Task: estimate the BEEF-vdW result for rhombohedral La<sub>2</sub>PTe(11-20) surface (R3m) (8.5 Å slab).
Answer: DOS within ~0.2 eV of E<sub>F</sub> 0.628 states/eV per atom

Task: estimate the r²SCAN+SOC result for a sheet of CdCl2-type CoCl2 (R-3m) (1 layer).
Answer: E<sub>vac</sub> − E<sub>CBM</sub> 5.39 eV

Task: estimate the r²SCAN result for orthorhombic Ag<sub>3</sub>SiTe<sub>4</sub> (Pmn2<sub>1</sub>).
Answer: unit cell dimension a 8.599 Å, cell parameter along the b axis 7.669 Å and c-axis length 7.384 Å

Q: What does r²SCAN give for Se substituting for Te in ScPd5Te (P4/mmm) (1 in 4)?
A: The DOS within ~0.4 eV of E<sub>F</sub> is 0.363 states/eV per atom.

Task: estimate the MACE-MPA-0 (machine-learned potential) result for trigonal Ni<sub>5</sub>AgIn<sub>9</sub> (P31m).
Answer: ΔH<sub>f</sub> -0.12 eV atom⁻¹

Task: estimate the rVV10 result for neutral interstitial Cu (Cu<sub>i</sub>) in monoclinic CuI<sub>2</sub>O<sub>6</sub> (P2<sub>1</sub>/m) (36-atom host supercell).
Answer: total spin moment m<sub>s</sub> of the cell 3 Bohr magnetons and largest atomic spin magnetic moment 0.490 Bohr magnetons

Q: What does HSE06 give for Ge substituting for In (site 2 of 3) in In3Ga5N8 (Cm) (1 in 6)?
A: The calculated largest energy gap near the Fermi level is 1.842 eV and the calculated E<sub>gap</sub> (HOMO-LUMO) is 0.000 eV.

Task: estimate the PET-OMat-S (machine-learned potential) result for Co2Pd3Ni (P3m1).
Answer: lowest zone-center optical phonon frequency (negative if imaginary) 48.99 cm-1

Task: estimate the PBEsol result for a substitutional Na impurity at the Cu site (Na<sub>Cu</sub>) in orthorhombic MgCu<sub>2</sub>O<sub>3</sub> (Pmmn) (with 12.5% sodium).
Answer: DOS within ~0.4 eV of E<sub>F</sub> 0.358 states/eV per atom

Q: What does r²SCAN+D4 give for rhombohedral Cd<sub>2</sub>HgZn<sub>2</sub>Se<sub>5</sub> (R3m)?
A: The conduction-band effective mass is 0.07 m_0.

Q: What does HSE06 give for tetragonal La<sub>8</sub>Sb<sub>5</sub>Te (I-4)?
A: The DOS within ~0.4 eV of E<sub>F</sub> is 0.797 states/eV per atom.

Task: estimate the WC result for a substitutional Zn impurity at the Li site (Zn<sub>Li</sub>) in rhombohedral LiSbF<sub>6</sub> (R-3) (substitution level 1/4).
Answer: substitution energy 2.64 eV

Q: What does MACE-MPA-0 (machine-learned potential) give for the (100) surface of Ga5N2P3 (Imm2) (5.4 Å film)?
A: The surface energy is 0.68 J/m2.

Q: What does TM give for a neutral Ni vacancy (V<sub>Ni</sub>) in cubic Mo<sub>7</sub>Ni (Im-3m) (32-atom host supercell) (remark: doubtful: the average over energy may be far from the value at the Fermi level itself, and can even change the other way)?
A: The DOS within ~0.4 eV of E<sub>F</sub> is 0.864 states/eV per atom.

Task: estimate the PBEsol result for orthorhombic CaNbO<sub>3</sub> (Pnma).
Answer: volume 12.1 Å3/atom

Task: estimate the LDA result for tetragonal MnRu<sub>5</sub>Al<sub>4</sub>(110) surface (P4/mmm) (6.3 Å slab).
Answer: net magnetization 0.25 Bohr magnetons per atom